{"formula": "hexagonal La2O3", "sg": "No. 164", "case": "Zn_{La} defect, μ_tot(q = -2) = 1 μB, μ_tot(q = -3) = 0 μB", "xc": "DFT-HSE06", "remark": "one charge is never the lowest (negative U); the host also self-traps holes; such energies were too low in their lab check", "classical (Franck-Condon) emission energy for radiative hole capture at charge -3 [eV]": 2.66}